Simulation summary

With HSE06 on r2SCAN geometries, we obtain for an O atom (bonded to 1 In, 1 Ga and 1 Zn; 2.31 Å from the defect) at an O vacancy (charge +2; the missing O was bonded to 2 Ga and 2 Zn; nearest metals Zn at 1.8 Å, Zn at 2.5 Å, Ga at 2.5 Å, Ga at 2.6 Å and Zn at 3.5 Å) in low-density amorphous InGaZnO4 (5.24 g/cm³) (remark: such values missed their lab check; a learned potential made the glass; includes a lasting rearrangement of the glass) a C_Q (e²qQ/h) of ¹⁷O of 6.28 MHz.